Computed values

## Heusler MnFe2Si, platinum dopant on an iron site (PtFe), site fraction 1/16
PBEsol results
electronic density of states near the Fermi level (within about 0.4 eV): 0.827 states/eV per atom
spin polarization P close to the Fermi level: 81.86 %
net μ_spin per cell: 26.01 μB
maximum atom-resolved spin moment: 2.541 μB

## Sc4RhPd3 in #123, indium dopant on a palladium site (InPd) (next to 6 Pd and 8 Sc), site fraction 1/12
PBEsol results
electronic density of states near the Fermi level (within about 0.4 eV): 0.695 states/eV per atom

## TiSn2PtS8 in #10, neutral vacant sulfur site (VS) (next to 2 Sn and 1 Ti), 24-atom supercell
rVV10 results
electronic density of states near the Fermi level (within about 0.4 eV): 0.205 states/eV per atom

## Co2AsTe2, aluminum dopant on an arsenic site (AlAs) in a sheet, site fraction 1/7
HSE06 results
electronic density of states near the Fermi level (within about 0.4 eV): 0.199 states/eV per atom

## La3Co2Sn7 in #10, neutral oxygen interstitial defect (O_i), 24-atom supercell
PBEsol results
electronic density of states near the Fermi level (within about 0.4 eV): 0.590 states/eV per atom

## Au2InSn3 in P-6m2
LDA results
electronic density of states near the Fermi level (within about 0.4 eV): 0.449 states/eV per atom

## La6Sn2Te3S in #2, strontium dopant on a lanthanum site (SrLa) (next to 2 S, 1 Sn and 3 Te), site fraction 1/18
BEEF-vdW results
electronic density of states near the Fermi level (within about 0.4 eV): 0.501 states/eV per atom

## Cr6AlP in Pm-3
LAK results
electronic density of states near the Fermi level (within about 0.4 eV): 0.644 states/eV per atom